Relaxed structures from a DFT study of Mo on Al's site in Al8SbAs7 (F-43m)

They can include metastable forms and reference structures, such as a clean host or a free molecule. Learned potentials proposed many of the starting structures, and made any amorphous part.

A periodic cell (Al31As28MoSb4, charge -3, atomic moments summing to 1.2 μB), relaxed in r2SCAN with forces of up to 0.10 eV/Å left:
64
Lattice="0 11.485 0 -11.485 0 0 0 0 11.485" pbc="T T T"
As -5.738 0.019 0.008
As -2.856 2.869 0.005
As -11.465 5.746 0.008
As -8.615 8.628 0.005
Al -4.299 1.457 1.432
Al -1.438 4.303 1.435
Al -10.026 7.184 1.432
Al -7.181 10.045 1.435
Al -9.986 1.497 1.496
Al -7.246 4.238 1.504
Al -4.245 7.238 1.492
Al -1.51 9.974 1.503
As -2.864 0.038 2.845
As -11.446 8.62 2.845
As -5.735 2.87 2.87
As -0.005 2.871 2.868
As -8.614 5.749 2.871
As -2.87 5.729 2.859
As -5.754 8.614 2.859
As -8.613 11.479 2.868
Al -7.237 1.491 4.247
Al -9.994 4.247 4.247
Al -1.486 7.255 4.194
Al -4.229 9.998 4.194
Al -1.443 1.438 4.314
Al -4.343 4.331 4.334
Al -7.153 7.141 4.334
Al -10.046 10.041 4.314
As -2.782 8.701 5.626
As -11.474 0.01 5.747
As -8.61 2.874 5.727
As -2.878 2.871 5.724
Sb -0.024 5.739 5.742
As -8.613 8.606 5.724
Sb -5.746 11.46 5.742
As -5.703 5.781 5.805
Mo -4.205 7.279 7.138
Al -10.036 1.448 7.167
Al -4.245 1.494 7.239
Al -7.162 4.321 7.151
Al -9.99 7.238 7.239
Al -1.449 10.035 7.175
Al -1.545 4.244 7.274
Al -7.24 9.938 7.275
As -8.615 0.015 8.606
As -11.469 2.869 8.606
As -5.751 2.87 8.606
As -8.614 5.732 8.606
As -2.918 5.763 8.628
As -5.721 8.565 8.628
As -0.011 8.61 8.613
As -2.874 11.473 8.613
Al -7.181 1.437 10.044
Al -1.508 1.499 9.973
Al -4.226 4.231 9.98
Al -10.047 4.303 10.044
Al -1.46 7.151 10.043
Al -7.253 7.257 9.98
Al -9.985 9.976 9.973
Al -4.333 10.024 10.044
As -8.614 2.87 11.471
Sb -5.75 5.734 11.478
As -2.869 8.615 11.474
Sb -0.004 11.48 11.478

A periodic cell (Al31As28MoSb4, charge -2, atomic moments summing to 0.5 μB), relaxed in r2SCAN:
64
Lattice="0 11.485 0 -11.485 0 0 0 0 11.485" pbc="T T T"
As -5.736 0 0.01
As -11.472 5.735 0.01
As -8.601 8.614 0
Al -4.3 1.443 1.418
Al -1.436 4.303 1.438
Al -10.029 7.17 1.419
Al -7.167 10.035 1.437
Al -9.987 1.485 1.49
Al -7.226 4.245 1.49
Al -4.248 7.223 1.49
Al -1.495 9.976 1.485
As -2.86 0.021 2.841
As -11.45 8.611 2.842
As -5.731 2.859 2.862
As -0.002 2.86 2.867
As -8.612 5.74 2.862
As -2.869 5.726 2.876
As -5.744 8.601 2.875
As -8.611 11.468 2.867
Al -7.227 1.477 4.243
Al -9.993 4.244 4.244
Al -1.466 7.239 4.217
Al -4.232 10.005 4.216
Al -1.433 1.423 4.312
Al -4.342 4.311 4.34
Al -7.16 7.13 4.339
Al -10.048 10.037 4.313
As -11.458 0.013 5.737
As -8.609 2.861 5.718
As -2.87 2.855 5.731
Sb -0.013 5.726 5.74
As -8.617 8.6 5.731
As -2.767 8.704 5.651
Sb -5.746 11.458 5.74
As -5.72 5.752 5.814
Mo -4.222 7.25 7.091
Al -10.033 1.438 7.16
Al -4.25 1.476 7.233
Al -7.168 4.303 7.153
Al -9.996 7.221 7.234
Al -1.407 10.063 7.168
Al -1.521 4.236 7.264
Al -7.236 9.95 7.263
As -8.615 0.006 8.608
As -11.465 2.857 8.608
As -5.747 2.856 8.61
As -8.615 5.724 8.61
As -2.915 5.762 8.584
As -5.71 8.557 8.584
As -0.002 8.605 8.615
As -2.866 11.467 8.614
Al -1.496 1.487 9.982
Al -4.225 4.241 9.965
Al -1.45 7.132 10.039
Al -7.231 7.246 9.965
Al -9.984 9.977 9.984
Al -4.34 10.02 10.04
Al -7.168 1.417 10.051
Al -10.054 4.303 10.052
As -8.606 2.864 11.477
As -2.856 2.87 11.484
Sb -5.74 5.733 11.469
As -2.867 8.604 11.472
Sb -11.483 11.477 11.479

A periodic cell (Al31As28MoSb4, charge -2, atomic moments summing to 2.7 μB), relaxed in r2SCAN:
64
Lattice="0 11.485 0 -11.485 0 0 0 0 11.485" pbc="T T T"
As -5.739 0.02 0.005
As -2.854 2.86 0
As -11.452 5.732 0.006
Sb -5.755 5.719 0.005
As -8.611 8.618 0.002
Al -4.29 1.444 1.43
Al -1.428 4.298 1.426
Al -10.027 7.181 1.43
Al -7.173 10.043 1.427
Al -9.982 1.489 1.494
Al -7.249 4.222 1.511
Al -4.241 7.228 1.482
Al -1.492 9.979 1.5
As -2.854 0.03 2.846
As -11.442 8.618 2.846
As -5.734 2.847 2.866
As 0 2.866 2.862
As -8.623 5.737 2.866
As -2.861 5.729 2.852
As -5.741 8.61 2.851
As -8.606 11.472 2.861
Al -7.236 1.476 4.247
Al -9.995 4.236 4.248
Al -1.475 7.253 4.195
Al -4.217 9.995 4.195
Al -1.428 1.433 4.309
Al -4.317 4.301 4.29
Al -7.169 7.154 4.29
Al -10.037 10.042 4.309
As -2.778 8.692 5.635
As -11.459 0.011 5.74
As -8.619 2.852 5.725
As -2.877 2.863 5.718
As -5.778 5.693 5.702
Sb -0.023 5.732 5.741
As -8.608 8.594 5.719
Sb -5.74 11.446 5.739
Al -7.178 4.293 7.149
Mo -4.252 7.221 7.139
Al -10.035 1.436 7.169
Al -4.245 1.483 7.23
Al -9.987 7.226 7.232
Al -1.431 10.04 7.155
Al -1.54 4.24 7.269
Al -7.231 9.931 7.27
As -8.606 0.003 8.608
As -11.468 2.865 8.608
As -5.745 2.865 8.599
As -8.606 5.725 8.599
As -0.003 8.608 8.601
As -2.863 11.469 8.601
As -2.871 5.753 8.695
As -5.72 8.6 8.697
Al -7.174 1.435 10.041
Al -1.498 1.491 9.972
Al -4.238 4.221 9.995
Al -10.037 4.297 10.043
Al -7.252 7.234 9.994
Al -9.982 9.973 9.973
Al -1.425 7.17 10.062
Al -4.301 10.047 10.063
As -8.611 2.859 11.468
As -2.859 8.612 11.479
Sb -11.48 11.478 11.474

A periodic cell (Al31As28MoSb4, atomic moments summing to 0.9 μB), relaxed in r2SCAN with forces of up to 0.11 eV/Å left:
64
Lattice="0 11.485 0 -11.485 0 0 0 0 11.485" pbc="T T T"
As -2.862 2.865 0.007
As -11.481 5.743 0
As -8.611 8.623 -0.001
Al -4.306 1.43 1.428
Al -1.431 4.312 1.429
Al -10.046 7.179 1.427
Al -7.172 10.057 1.426
Al -9.989 1.495 1.487
Al -7.233 4.251 1.489
Al -4.247 7.237 1.488
Al -1.489 9.996 1.49
As -2.861 0.015 2.86
As -5.739 2.866 2.859
As 0 2.875 2.864
As -8.609 5.748 2.869
As -2.869 5.739 2.862
As -11.472 8.62 2.859
As -5.743 8.62 2.861
As -8.613 11.481 2.864
Al -7.236 1.491 4.242
Al -9.991 4.252 4.245
Al -1.48 7.232 4.226
Al -4.247 10.008 4.228
Al -1.428 1.434 4.304
Al -4.31 4.306 4.298
Al -7.174 7.188 4.306
Al -10.056 10.057 4.304
As -11.48 0.007 5.731
Sb -5.741 0.005 5.733
As -8.62 2.863 5.732
As -2.872 2.866 5.726
Sb -11.484 5.744 5.736
As -8.62 8.616 5.727
As -2.852 8.632 5.726
As -5.746 5.74 5.752
Al -10.051 1.429 7.164
Al -4.248 1.492 7.232
Al -1.476 4.227 7.219
Al -7.193 4.298 7.165
Al -9.993 7.236 7.229
Mo -4.285 7.177 7.191
Al -7.251 10.001 7.221
Al -1.418 10.069 7.173
As -8.614 0.014 8.613
As -2.861 0.005 8.61
As -11.466 2.865 8.614
As -5.75 2.87 8.605
As -8.62 5.736 8.604
As -2.851 5.718 8.634
As -11.481 8.623 8.607
As -5.751 8.621 8.615
Al -1.488 1.495 9.99
Al -4.257 4.225 10.007
Al -7.252 7.225 9.993
Al -9.988 9.997 9.989
Al -7.171 1.437 10.05
Al -10.051 4.314 10.052
Al -1.418 7.193 10.06
Al -4.303 10.065 10.054
Sb -11.483 0.002 11.482
As -5.742 0.006 11.482
As -8.611 2.875 11.476
Sb -5.741 5.743 11.483
As -2.866 8.621 11.478

A periodic cell (Al31As28MoSb4, atomic moments summing to 2.4 μB), relaxed in r2SCAN with forces of up to 0.11 eV/Å left:
64
Lattice="0 11.485 0 -11.485 0 0 0 0 11.485" pbc="T T T"
As -2.864 2.861 0.013
Sb -5.745 5.738 0.002
As 0 5.74 0
As -8.622 8.62 0.012
As -5.744 11.483 0
Al -4.305 1.434 1.427
Al -1.435 4.311 1.432
Al -10.049 7.178 1.427
Al -7.173 10.049 1.431
Al -9.989 1.495 1.49
Al -7.236 4.248 1.492
Al -4.248 7.236 1.485
Al -1.486 9.998 1.484
As -2.855 0.026 2.847
As -11.458 8.628 2.846
As -8.608 -0.001 2.864
As -5.739 2.871 2.868
As 0 2.876 2.864
As -8.613 5.744 2.869
As -2.865 5.748 2.867
As -5.736 8.619 2.867
Al -7.236 1.492 4.249
Al -9.992 4.248 4.249
Al -1.459 7.249 4.213
Al -4.235 10.026 4.213
Al -1.424 1.436 4.301
Al -4.301 4.311 4.305
Al -7.173 7.183 4.305
Al -10.048 10.06 4.301
As -11.463 0.021 5.725
Sb -5.738 0 5.734
As -8.622 2.862 5.739
As -2.869 2.867 5.73
Sb -0.001 5.746 5.735
As -8.617 8.615 5.729
As -2.786 8.699 5.667
As -5.778 5.706 5.762
Mo -4.272 7.21 7.139
Al -10.049 1.434 7.165
Al -4.25 1.492 7.231
Al -1.49 4.244 7.223
Al -7.201 4.283 7.19
Al -9.992 7.234 7.231
Al -7.239 9.994 7.222
Al -1.396 10.088 7.16
As -8.614 0.005 8.613
As -11.478 2.87 8.613
As -5.752 2.857 8.614
As -8.626 5.732 8.614
As -2.89 5.708 8.645
As -5.775 8.595 8.644
As -0.001 8.62 8.604
As -2.863 11.483 8.604
Al -1.494 1.493 9.99
Al -4.266 4.215 10.016
Al -7.267 7.218 10.015
Al -1.426 7.183 10.05
Al -9.992 9.99 9.99
Al -4.3 10.058 10.05
Al -7.177 1.425 10.055
Al -10.058 4.308 10.055
Sb -11.48 0.005 11.478
As -8.612 2.871 11.477
As -2.866 8.618 11.476

A periodic cell (Al31As28MoSb4, charge +2, atomic moments summing to 1.2 μB), relaxed in r2SCAN with forces of up to 0.14 eV/Å left:
64
Lattice="0 11.485 0 -11.485 0 0 0 0 11.485" pbc="T T T"
Al -4.297 1.436 1.418
Al -1.413 4.316 1.409
Al -10.047 7.186 1.417
Al -7.166 10.07 1.409
Al -9.977 1.506 1.479
Al -7.234 4.249 1.479
Al -4.239 7.243 1.46
Al -1.479 10.004 1.47
As -2.87 5.739 2.835
As -5.744 8.613 2.834
As -2.842 0.01 2.859
As -5.727 2.879 2.857
As -0.002 2.874 2.854
As -8.604 5.756 2.857
As -11.473 8.641 2.859
As -8.609 11.48 2.854
Al -7.237 1.5 4.202
Al -9.982 4.246 4.203
Al -1.47 7.214 4.168
Al -4.269 10.013 4.168
Al -1.414 1.433 4.3
Al -4.265 4.293 4.276
Al -7.189 7.217 4.276
Al -10.05 10.069 4.301
Sb -5.727 0.012 5.742
As -8.619 2.864 5.737
As -2.856 2.869 5.72
As -5.756 5.726 5.717
Sb -11.472 5.756 5.741
As -8.614 8.626 5.72
As -0.004 11.479 5.729
As -2.884 8.6 5.795
Al -10.062 1.421 7.162
Al -4.228 1.508 7.226
Al -1.462 4.217 7.201
Al -7.2 4.283 7.183
Mo -4.333 7.149 7.191
Al -9.975 7.255 7.226
Al -7.265 10.02 7.2
Al -1.395 10.087 7.218
As -8.605 0.025 8.607
As -2.856 0.022 8.615
As -11.458 2.878 8.608
As -5.746 2.865 8.598
As -8.618 5.736 8.597
As -2.831 5.744 8.613
As -11.46 8.627 8.615
As -5.738 8.652 8.613
Al -1.471 1.511 9.982
Al -4.266 4.224 9.991
Al -7.259 7.217 9.99
Al -9.971 10.012 9.982
Al -7.169 1.44 10.05
Al -10.043 4.314 10.051
Al -1.389 7.218 10.071
Al -4.264 10.093 10.071
Sb -11.47 0.013 11.48
As -5.735 0.013 11.473
As -8.603 2.88 11.469
As -2.854 2.878 11.48
As -11.471 5.747 11.474
Sb -5.74 5.743 11.48
As -8.604 8.63 11.481
As -2.856 8.626 11.469

A periodic cell (Al31As28MoSb4, charge -2, atomic moments summing to 3.4 μB), relaxed in r2SCAN with forces of up to 0.25 eV/Å left:
64
Lattice="0 11.485 0 -11.485 0 0 0 0 11.485" pbc="T T T"
Sb -5.799 5.698 0.034
Sb -11.33 0.166 0.143
Al -4.32 1.424 1.406
Al -1.493 4.334 1.422
Al -10.067 7.17 1.406
Al -7.149 9.985 1.414
Al -1.44 10.052 1.44
Al -7.375 4.117 1.488
Al -4.256 7.228 1.45
Mo -9.685 1.778 1.792
As -5.741 2.856 2.839
As -8.643 5.746 2.846
As -0.019 8.604 2.846
As -2.883 11.478 2.845
As -0.189 2.937 2.911
As -2.908 5.763 2.859
As -5.72 8.577 2.858
As -8.559 11.26 2.907
Al -7.362 1.507 4.114
Al -10.019 4.187 4.168
Al -1.508 7.233 4.236
Al -4.274 10.004 4.236
Al -1.485 1.443 4.306
Al -4.334 4.296 4.28
Al -7.194 7.156 4.278
Al -10.057 9.993 4.314
Sb -5.773 0.055 5.69
As -8.638 2.871 5.725
As -2.911 2.879 5.734
As -5.757 5.733 5.72
Sb -11.474 5.751 5.722
As -8.612 8.575 5.738
As -2.882 8.627 5.735
As -0.013 11.478 5.704
Al -10.067 1.426 7.148
Al -7.196 4.293 7.149
Al -4.25 1.49 7.224
Al -1.515 4.263 7.198
Al -4.322 7.173 7.152
Al -10.003 7.252 7.238
Al -7.225 9.99 7.185
Al -1.434 10.062 7.165
As -2.846 0.007 8.62
As -5.733 2.878 8.568
As -0.024 2.877 8.568
As -8.615 5.756 8.565
As -2.886 5.757 8.601
As -5.741 8.612 8.594
As -0.005 8.652 8.628
As -8.615 11.468 8.568
Al -7.165 1.432 9.975
Al -1.434 1.479 10.035
Al -10.06 4.327 9.976
Al -4.285 4.261 9.98
Al -7.233 7.208 9.973
Al -1.437 7.184 10.037
Al -10.015 10.063 10.039
Al -4.308 10.054 10.031
As -8.592 2.9 11.257
As -8.618 8.598 11.448
As -2.892 2.875 11.452
As -0.016 5.731 11.455
As -2.86 8.635 11.46
As -5.759 11.473 11.454

A periodic cell (Al63As56MoSb8, charge +1, atomic moments summing to 1.7 μB), relaxed in r2SCAN:
128
Lattice="-11.485 0 11.485 0 11.485 11.485 -11.485 11.485 0" pbc="T T T"
As -5.74 2.873 2.872
As -0.047 2.89 2.888
As -8.612 5.743 2.872
As -2.88 5.746 2.878
As -5.743 8.609 2.877
As -8.594 11.438 2.892
Al -4.317 4.309 4.311
Al -7.177 7.169 4.309
Al -10.085 10.018 4.339
Al -12.952 12.889 4.339
As -8.612 2.872 5.744
As -2.878 2.876 5.746
As -5.742 5.745 5.743
Sb -0.005 5.746 5.747
As -14.358 8.611 5.748
As -8.609 8.609 5.743
As -11.488 11.485 5.749
Sb -5.738 11.48 5.747
As -2.869 8.617 5.754
As -8.62 14.352 5.755
Al -7.174 4.309 7.167
Al -9.999 7.237 7.237
Al -4.31 7.174 7.176
Al -12.922 10.048 7.177
Al -7.239 9.992 7.245
Al -10.057 12.913 7.186
Al -15.735 12.971 7.239
Al -12.978 15.731 7.245
As -5.742 2.878 8.61
As -14.359 5.748 8.611
As -8.606 5.744 8.608
As -2.867 5.753 8.617
As -17.222 8.61 8.611
As -11.493 8.614 8.612
As -5.731 8.617 8.616
As -0.004 8.629 8.63
As -14.357 11.477 8.612
As -8.615 11.489 8.618
As -2.855 11.479 8.629
As -11.482 14.355 8.618
As -5.748 14.355 8.61
As -8.614 17.221 8.609
Al -10.083 4.342 10.017
Al -12.922 7.178 10.046
Al -7.236 7.244 9.993
Al -15.793 10.048 10.046
Al -9.995 9.99 9.991
Al -18.632 12.888 10.019
Al -12.979 12.974 9.991
Al -15.725 15.733 9.992
Al -4.311 10.059 10.062
Al -7.176 12.92 10.052
Al -10.049 15.793 10.052
Al -12.909 18.658 10.061
As -8.598 2.891 11.438
Sb -5.739 5.745 11.48
As -11.488 5.751 11.483
As -14.357 8.614 11.474
As -8.614 8.616 11.489
As -2.854 8.63 11.482
Sb -22.928 11.532 11.525
As -17.221 11.483 11.481
Sb -11.484 11.486 11.486
As -5.75 11.486 11.485
As -14.353 14.355 11.488
As -8.614 14.355 11.479
As -2.884 14.356 11.492
As -11.484 17.219 11.485
Sb -5.742 17.224 11.485
As -8.613 20.083 11.488
Al -12.953 4.342 12.889
Al -10.057 7.185 12.913
Al -18.632 10.019 12.886
Al -7.176 10.053 12.918
Al -15.784 12.912 12.912
Al -4.326 12.917 12.916
Al -12.917 15.793 12.918
Al -10.052 18.642 12.915
Al -15.734 7.24 12.97
Al -12.98 9.989 12.974
Mo -21.413 13.039 13.043
Al -9.991 12.98 12.979
Al -18.709 15.746 13.001
Al -7.238 15.73 12.977
Al -15.726 18.728 12.982
Al -12.976 21.478 13.011
As -17.213 14.353 14.35
As -8.617 5.756 14.352
As -11.482 8.617 14.355
As -5.748 8.612 14.354
As -14.352 11.488 14.355
As -8.614 11.48 14.355
As -2.884 11.491 14.357
As -11.49 14.356 14.355
As -14.359 17.221 14.354
As -11.48 20.082 14.356
Al -12.978 7.245 15.733
Al -15.725 9.991 15.731
Al -18.708 13.004 15.746
Al -7.238 12.978 15.73
Al -21.454 15.747 15.746
Al -9.992 15.73 15.73
Al -12.988 18.713 15.739
Al -15.739 21.467 15.737
Al -10.05 10.053 15.792
Al -12.917 12.92 15.793
Al -15.795 15.797 15.797
Al -18.656 18.661 15.797
As -8.614 8.612 17.221
As -11.484 11.486 17.219
Sb -5.744 11.487 17.224
As -14.358 14.356 17.221
As -17.229 17.225 17.225
Sb -11.484 17.224 17.226
Al -10.052 12.916 18.643
Al -12.908 10.06 18.657
Al -15.725 12.984 18.728
Al -12.987 15.737 18.715
Al -18.657 15.796 18.658
Al -21.472 18.729 18.727
Al -15.798 18.656 18.656
Al -18.716 21.468 18.713
As -8.613 11.489 20.085
As -11.478 14.356 20.084
Al -12.978 13.012 21.475
Al -15.738 15.735 21.467
Al -18.715 18.712 21.466
Al -21.444 21.477 21.477

A periodic cell (Al63As56MoSb8, atomic moments summing to 2.4 μB), relaxed in r2SCAN:
128
Lattice="-11.485 0 11.485 0 11.485 11.485 -11.485 11.485 0" pbc="T T T"
As -2.864 0.01 2.868
As -5.729 2.875 2.868
As -8.607 5.745 2.872
As -5.717 8.591 2.881
As -8.537 11.29 2.978
Al -4.302 4.314 4.307
Al -7.164 7.167 4.316
Al -12.903 12.926 4.293
Al -10.065 9.981 4.366
Sb -5.739 0.005 5.737
As -8.61 2.876 5.742
As -2.861 2.873 5.73
As -5.729 5.741 5.744
As -11.486 11.483 5.735
As -8.622 14.348 5.73
As -8.596 8.586 5.77
Sb -5.715 11.481 5.767
Al -7.169 4.316 7.167
Al -9.998 7.239 7.238
Al -4.3 7.179 7.174
Al -7.227 9.988 7.249
Al -12.924 10.06 7.167
Al -10.056 12.912 7.168
Al -15.73 12.987 7.229
Al -12.976 15.735 7.235
As -8.614 0.014 8.606
As -11.482 2.89 8.595
As -5.744 2.876 8.608
As -8.598 5.769 8.587
As -2.861 5.755 8.615
As -11.496 8.625 8.605
As -5.716 8.62 8.622
As -14.363 11.483 8.609
As -8.612 11.493 8.611
As -11.48 14.354 8.61
As -5.75 14.358 8.606
As -8.615 17.216 8.606
Al -10.071 4.377 9.993
Al -12.928 7.193 10.04
Al -7.228 7.248 9.988
Al -9.994 9.997 9.984
Al -15.811 10.062 10.047
Al -18.676 12.937 10.045
Al -12.986 12.982 9.985
Al -15.73 15.739 9.985
Al -4.293 10.064 10.06
Al -7.171 12.919 10.051
Al -10.054 15.793 10.051
Al -12.906 18.667 10.057
As -8.669 2.944 11.402
As -14.355 2.884 11.483
Sb -17.221 5.743 11.48
As -11.494 5.768 11.464
Sb -5.734 5.752 11.483
As -14.366 8.626 11.469
As -8.612 8.623 11.482
As -17.25 11.489 11.478
Sb -11.488 11.493 11.48
As -5.735 11.492 11.483
As -14.363 14.356 11.486
As -8.611 14.358 11.478
As -11.484 17.224 11.484
As -14.326 20.122 11.487
As -8.607 20.082 11.488
Sb -22.886 11.57 11.559
Al -12.937 4.354 12.893
Al -10.06 7.187 12.902
Al -18.621 9.995 12.91
Al -7.172 10.061 12.91
Al -15.81 12.915 12.908
Al -4.302 12.924 12.912
Al -12.922 15.794 12.912
Al -10.05 18.649 12.918
Al -15.722 7.235 12.972
Al -12.986 9.998 12.97
Al -9.992 12.984 12.975
Al -18.745 15.74 12.957
Al -7.231 15.734 12.976
Al -15.722 18.737 12.976
Al -12.939 21.497 12.993
Mo -21.277 12.996 13.125
As -11.52 2.905 14.296
As -8.622 5.758 14.342
As -11.482 8.624 14.347
As -5.749 8.618 14.349
As -14.362 11.497 14.349
As -17.253 14.347 14.34
As -14.359 5.754 14.359
As -8.612 11.486 14.351
As -11.492 14.36 14.353
As -14.368 17.215 14.351
As -11.479 20.078 14.363
Al -12.971 7.244 15.731
Al -15.72 9.989 15.736
Al -18.715 12.95 15.745
Al -7.232 12.985 15.727
Al -21.481 15.733 15.71
Al -9.991 15.736 15.731
Al -12.994 18.712 15.73
Al -15.732 21.479 15.724
Al -10.056 10.062 15.788
Al -12.921 12.921 15.79
Al -15.82 15.788 15.781
Al -18.666 18.662 15.785
Sb -11.479 5.746 17.227
As -14.34 8.619 17.241
As -8.617 8.62 17.213
As -11.484 11.494 17.222
As -14.368 14.36 17.21
As -17.238 17.228 17.217
Sb -11.489 17.231 17.223
As -14.362 20.1 17.226
Al -18.666 15.789 18.644
Al -15.806 18.662 18.649
Al -12.903 10.063 18.665
Al -10.054 12.927 18.652
Al -15.708 12.983 18.742
Al -12.994 15.739 18.706
Al -21.47 18.733 18.727
Al -18.726 21.482 18.712
As -14.32 11.491 20.126
As -14.363 17.241 20.088
As -22.962 20.12 20.118
As -17.231 20.102 20.09
Al -12.939 13.004 21.5
Al -15.734 15.735 21.463
Al -18.72 18.712 21.466
Al -21.455 21.498 21.501

A periodic cell (Al31As28MoSb4, charge +2, net moment 1 μB), relaxed in HSE06 with forces of up to 0.12 eV/Å left:
64
Lattice="0 11.485 0 -11.485 0 0 0 0 11.485" pbc="T T T"
Sb -11.423 0.065 0
As -2.89 2.859 0.001
As -8.629 8.598 0.001
Al -4.323 1.419 1.424
Al -1.468 4.332 1.378
Al -10.068 7.164 1.424
Al -7.155 10.018 1.378
Al -7.243 4.245 1.548
Al -4.239 7.248 1.496
Al -1.497 9.991 1.514
Mo -9.941 1.546 1.572
As -5.735 2.857 2.866
As -0.051 2.877 2.886
As -2.888 5.717 2.864
As -8.63 5.753 2.866
As -5.769 8.599 2.864
As -0.006 8.597 2.858
As -8.61 11.435 2.886
As -2.891 11.481 2.859
Al -1.512 7.234 4.244
Al -4.253 9.975 4.244
Al -1.485 1.39 4.339
Al -7.234 1.519 4.26
Al -9.969 4.254 4.26
Al -4.328 4.302 4.315
Al -7.185 7.16 4.315
Al -10.097 10.002 4.34
As -2.887 2.867 5.736
As -5.749 5.738 5.736
Sb -0.022 5.728 5.734
As -8.62 8.6 5.736
As -2.884 8.604 5.742
Sb -5.761 11.465 5.733
As -0.013 11.475 5.738
As -8.624 2.864 5.754
Al -10.066 1.421 7.16
Al -4.254 1.485 7.232
Al -1.515 4.247 7.232
Al -7.177 4.31 7.164
Al -10.002 7.233 7.233
Al -4.322 7.165 7.164
Al -7.241 9.972 7.232
Al -1.443 10.044 7.164
As -8.623 0.003 8.593
As -5.756 2.874 8.605
As 0 2.864 8.593
As -8.614 5.731 8.605
As -2.878 5.754 8.604
As -5.734 8.61 8.604
As -0.015 8.621 8.612
As -2.867 11.472 8.612
Al -7.14 1.383 10.007
Al -1.514 1.526 9.971
Al -4.235 4.244 9.974
Al -10.104 4.347 10.007
Al -1.437 7.172 10.037
Al -7.243 7.251 9.973
Al -9.961 9.974 9.971
Al -4.315 10.05 10.037
As -8.659 2.829 11.425
Sb -5.784 5.704 11.461
As -0.011 5.749 11.472
As -2.865 8.622 11.458
As -5.738 11.476 11.472

A periodic cell (Al31As28MoSb4, charge +1, net moment 2 μB), relaxed in HSE06:
64
Lattice="0 11.485 0 -11.485 0 0 0 0 11.485" pbc="T T T"
Sb -11.447 0.039 0.008
As -2.888 2.869 -0.001
As -8.617 8.598 -0.001
Al -4.319 1.426 1.428
Al -1.471 4.338 1.394
Al -10.06 7.167 1.428
Al -7.148 10.015 1.394
Al -7.237 4.249 1.498
Al -4.251 7.235 1.481
Al -1.492 9.994 1.507
Mo -9.958 1.528 1.584
As -2.881 0.004 2.865
As -5.735 2.873 2.861
As -0.057 2.899 2.896
As -2.882 5.741 2.873
As -8.613 5.751 2.861
As -11.482 8.605 2.865
As -5.745 8.604 2.873
As -8.587 11.43 2.896
Al -1.502 7.237 4.248
Al -4.25 9.985 4.248
Al -1.478 1.404 4.343
Al -7.224 1.52 4.257
Al -9.966 4.263 4.257
Al -4.32 4.309 4.31
Al -7.177 7.166 4.31
Al -10.082 10.009 4.343
As -2.887 2.874 5.743
As -5.746 5.74 5.74
Sb -0.008 5.744 5.737
As -8.612 8.599 5.743
As -2.875 8.611 5.747
Sb -5.742 11.478 5.737
As -0.007 11.479 5.742
As -8.618 2.868 5.75
Al -10.06 1.426 7.166
Al -4.256 1.493 7.243
Al -7.176 4.31 7.171
Al -1.503 4.253 7.229
Al -9.993 7.23 7.243
Al -4.316 7.17 7.171
Al -7.233 9.983 7.229
Al -1.438 10.049 7.173
As -8.612 0.005 8.594
As -11.481 2.874 8.594
As -5.754 2.873 8.611
As -8.613 5.732 8.611
As -2.874 5.751 8.61
As -5.735 8.612 8.61
As -0.008 8.622 8.62
As -2.864 11.478 8.62
Al -7.161 1.404 10.026
Al -1.5 1.529 9.979
Al -10.082 4.325 10.026
Al -4.257 4.253 9.982
Al -7.234 7.229 9.982
Al -9.957 9.986 9.979
Al -1.439 7.177 10.05
Al -4.309 10.047 10.05
As -8.628 2.859 11.455
Sb -5.748 5.738 11.476
As -0.005 5.747 11.476
As -2.861 8.626 11.479
As -5.74 11.481 11.476

A periodic cell (Al31As28MoSb4, net moment 3 μB), relaxed in HSE06:
64
Lattice="0 11.485 0 -11.485 0 0 0 0 11.485" pbc="T T T"
As -2.882 2.865 0.005
As -8.621 8.604 0.004
As -2.85 8.636 0.002
Sb -11.415 0.071 0.057
Al -4.324 1.422 1.43
Al -1.441 4.294 1.434
Al -10.064 7.162 1.43
Al -7.192 10.045 1.434
Mo -9.848 1.638 1.532
Al -7.231 4.255 1.454
Al -4.238 7.248 1.486
Al -1.468 10.018 1.501
As -0.074 2.816 2.921
As -5.763 2.862 2.855
As -8.624 5.723 2.855
As -2.885 5.729 2.869
As -5.757 8.602 2.869
As -0.004 8.6 2.873
As -8.67 11.412 2.921
As -2.886 11.482 2.873
Al -7.262 1.481 4.241
Al -10.005 4.224 4.241
Al -1.508 7.225 4.248
Al -4.261 9.978 4.248
Al -4.334 4.297 4.302
Al -7.19 7.152 4.302
Al -1.485 1.403 4.358
Al -10.083 10.002 4.358
As -8.622 2.864 5.748
As -2.899 2.875 5.746
As -5.749 5.737 5.736
Sb -0.004 5.742 5.737
As -8.611 8.588 5.746
Sb -5.745 11.482 5.737
As -2.878 8.608 5.751
As -0.018 11.468 5.758
Al -10.064 1.422 7.169
Al -4.245 1.49 7.239
Al -1.507 4.25 7.227
Al -7.18 4.307 7.167
Al -9.996 7.241 7.238
Al -4.319 7.167 7.173
Al -7.236 9.98 7.227
Al -1.443 10.043 7.192
As -8.61 0 8.595
As -5.729 2.877 8.588
As -0.001 2.876 8.595
As -8.609 5.757 8.588
As -2.871 5.753 8.614
As -5.733 8.615 8.614
As -0.007 8.62 8.634
As -2.866 11.479 8.634
Al -7.143 1.423 9.996
Al -1.475 1.507 10.005
Al -4.25 4.249 9.986
Al -10.063 4.343 9.996
Al -7.237 7.236 9.986
Al -9.979 10.011 10.005
Al -1.436 7.171 10.066
Al -4.315 10.05 10.066
As -8.536 2.95 11.309
As -0.004 5.726 11.483
Sb -5.725 5.761 11.474
As -5.76 11.482 11.483
